With DD-PBE0 on HSE06 geometries, we obtain for a W dopant on a Ga site in wurtzite gallium nitride (P63mc) (charge +2, spin 1/2, about Cs symmetry, nucleus: Ga with 4 N at 1.92 to 2.00 Å, 3.27 Å from the atom with the most spin, mean of 2 alike) (remark: the isotropic part lacks core polarization) a Fermi contact term for ⁶⁹Ga of 113 MHz and a ⁶⁹Ga anisotropic hyperfine parameter b (A∥ = a + 2b) of 6.87 MHz.
With HSE06, we obtain for a Sr dopant on a Ga site in beta-gallium oxide (charge +1, spin 1, on the Ga site with 6 O at a mean 2.00 Å, about Cs symmetry, nucleus: Ga with 4 O at 1.81 to 1.89 Å, 1.89 Å from the atom with the most spin, mean of 2 alike) (remark: a lower, rearranged state exists; the isotropic part lacks core polarization) a Fermi contact term for ⁶⁹Ga of -30.5 MHz and a ⁶⁹Ga anisotropic hyperfine parameter b (A∥ = a + 2b) of 0.64 MHz.